Computed values

| crystal | symmetry | theory | result |
|---|---|---|---|
| Hf5ZrN6 | C2/m, monoclinic | r²SCAN | EFG Vzz (Zr) -0.32 ×10²¹ V/m²; asymmetry parameter of the electric field gradient at Zr 0.09; Zr quadrupolar coupling constant CQ (absolute value) 1.34 MHz; highest nuclear quadrupole resonance frequency of zirconium 0.402 MHz |
| RbNa2Fe3(P2O7)2Cl | C2/c, monoclinic | r²SCAN+U | EFG Vzz (Rb) 3.76 ×10²¹ V/m²; asymmetry parameter of the electric field gradient at Rb 0.36; Rb quadrupolar coupling constant CQ (absolute value) 12.1 MHz; highest nuclear quadrupole resonance frequency of rubidium 6.20 MHz; EFG Vzz (Na) -0.83 ×10²¹ V/m²; asymmetry parameter of the electric field gradient at Na 0.36 |
| BaAg2O3 | Pmmn | r²SCAN | EFG Vzz (Ag) 9.82 ×10²¹ V/m²; asymmetry parameter of the electric field gradient at Ag 0.82; EFG Vzz (Ba) -4.59 ×10²¹ V/m²; asymmetry parameter of the electric field gradient at Ba 0.49; Ba quadrupolar coupling constant CQ (absolute value) 26.2 MHz; highest nuclear quadrupole resonance frequency of barium 13.6 MHz |
| Nb6MnIn | Pm-3, cubic | r²SCAN | EFG Vzz (Nb) 10.2 ×10²¹ V/m²; asymmetry parameter of the electric field gradient at Nb 0.61; Nb quadrupolar coupling constant CQ (absolute value) 78.8 MHz; highest nuclear quadrupole resonance frequency of niobium 12.7 MHz; EFG Vzz (Mn) 0.00 ×10²¹ V/m²; EFG Vzz (In) 0.00 ×10²¹ V/m² |
| YbMn2Si2 | I4/mmm | r²SCAN | EFG Vzz (Mn) 0.98 ×10²¹ V/m²; asymmetry parameter of the electric field gradient at Mn 0.00; Mn quadrupolar coupling constant CQ (absolute value) 7.85 MHz; highest nuclear quadrupole resonance frequency of manganese 2.35 MHz; EFG Vzz (Si) 2.13 ×10²¹ V/m²; asymmetry parameter of the electric field gradient at Si 0.00 |
| Y4FeGa | P-1, triclinic | r²SCAN | EFG Vzz (Fe) -1.52 ×10²¹ V/m²; asymmetry parameter of the electric field gradient at Fe 0.91; EFG Vzz (Ga) 6.50 ×10²¹ V/m²; asymmetry parameter of the electric field gradient at Ga 0.17; Ga quadrupolar coupling constant CQ (absolute value) 26.9 MHz; highest nuclear quadrupole resonance frequency of gallium 13.5 MHz |
| Cu(O2)F | Pmn21, orthorhombic | r²SCAN | EFG Vzz (Cu) 2.82 ×10²¹ V/m²; asymmetry parameter of the electric field gradient at Cu 0.35; Cu quadrupolar coupling constant CQ (absolute value) 15.0 MHz; highest nuclear quadrupole resonance frequency of copper 7.66 MHz; EFG Vzz (F) -10.1 ×10²¹ V/m²; asymmetry parameter of the electric field gradient at F 0.79 |
| KMg4As3 | R-3m | r²SCAN+rVV10 | EFG Vzz (K) -1.30 ×10²¹ V/m²; asymmetry parameter of the electric field gradient at K 0.00; K quadrupolar coupling constant CQ (absolute value) 1.89 MHz; highest nuclear quadrupole resonance frequency of potassium 0.947 MHz |
| CeSc(BO3)2 | R-3, rhombohedral | r²SCAN+U | EFG Vzz (Sc) -1.42 ×10²¹ V/m²; asymmetry parameter of the electric field gradient at Sc 0.00; Sc quadrupolar coupling constant CQ (absolute value) 7.58 MHz; highest nuclear quadrupole resonance frequency of scandium 1.62 MHz; EFG Vzz (B) 2.72 ×10²¹ V/m²; asymmetry parameter of the electric field gradient at B 0.00 |
| LaScNi2 | R-3m, rhombohedral | r²SCAN | EFG Vzz (La) -4.05 ×10²¹ V/m²; asymmetry parameter of the electric field gradient at La 0.00; La quadrupolar coupling constant CQ (absolute value) 20.2 MHz; highest nuclear quadrupole resonance frequency of lanthanum 4.32 MHz; EFG Vzz (Sc) 6.37 ×10²¹ V/m²; asymmetry parameter of the electric field gradient at Sc 0.00 |
| Cu3Ga | Pm-3m, cubic | r²SCAN | EFG Vzz (Cu) -2.97 ×10²¹ V/m²; asymmetry parameter of the electric field gradient at Cu 0.00; Cu quadrupolar coupling constant CQ (absolute value) 15.8 MHz; highest nuclear quadrupole resonance frequency of copper 7.91 MHz; EFG Vzz (Ga) 0.00 ×10²¹ V/m² |
| Ca2AgIn | P4/mmm, tetragonal | r²SCAN | EFG Vzz (Ca) -0.62 ×10²¹ V/m²; asymmetry parameter of the electric field gradient at Ca 0.97; Ca quadrupolar coupling constant CQ (absolute value) 0.614 MHz; highest nuclear quadrupole resonance frequency of calcium 0.118 MHz; EFG Vzz (Ag) 2.36 ×10²¹ V/m²; asymmetry parameter of the electric field gradient at Ag 0.00 |
| W2NiB2 | Immm | r²SCAN | EFG Vzz (W) 5.43 ×10²¹ V/m²; asymmetry parameter of the electric field gradient at W 0.88; EFG Vzz (Ni) 3.20 ×10²¹ V/m²; asymmetry parameter of the electric field gradient at Ni 0.75; Ni quadrupolar coupling constant CQ (absolute value) 12.5 MHz; highest nuclear quadrupole resonance frequency of nickel 6.84 MHz |
| KNa(OH)2 | I4/mcm, tetragonal | r²SCAN | EFG Vzz (H) 4.65 ×10²¹ V/m²; asymmetry parameter of the electric field gradient at H 0.01; H quadrupolar coupling constant CQ (absolute value) 0.321 MHz; highest nuclear quadrupole resonance frequency of hydrogen 0.241 MHz |
| HfTiZn | I4mm | r²SCAN | EFG Vzz (Hf) 3.05 ×10²¹ V/m²; asymmetry parameter of the electric field gradient at Hf 0.00; Hf quadrupolar coupling constant CQ (absolute value) 249 MHz; highest nuclear quadrupole resonance frequency of hafnium 53.3 MHz; EFG Vzz (Ti) 0.15 ×10²¹ V/m²; asymmetry parameter of the electric field gradient at Ti 0.00 |
| Au2ZnSn2 | P21/m, monoclinic | r²SCAN | EFG Vzz (Zn) 6.26 ×10²¹ V/m²; asymmetry parameter of the electric field gradient at Zn 0.36; Zn quadrupolar coupling constant CQ (absolute value) 18.5 MHz; highest nuclear quadrupole resonance frequency of zinc 5.41 MHz |